{"formula": "hexagonal Ru", "sg": "P63/mmc, no. 194", "case": "Cl-F pair (both atoms off-center substitutionals on Ru sites), supercell of 96 sites, Cl and F 2.58 Å apart on sites 2.71 Å apart, no host atom adjacent to both, 4 Ru around Cl, 3 Ru around F", "xc": "r2SCAN meta-GGA", "nearest F–Ru separation [angstrom]": 2.12, "distance of the fluorine atom from its nominal lattice position [angstrom]": 0.78}